Computed values

Task: estimate the DFT (PBEsol) result for IrPd₃Y₂ (R-3m, rhombohedral) (under 8 GPa).
Answer: atomic volume 17.1 Å³ per atom

Task: estimate the rVV10 result for SrPtBr6 (R-3m).
Answer: harmonic mean of the directional hole effective masses 1.648 m0